Simulation summary

With r2SCAN+rVV10, we obtain for interstitial Mg in Bi3SbTe6 in R-3m (an ordered alloy) a Bader charge of the Mg atom (defect charge +2) of 1.62 e.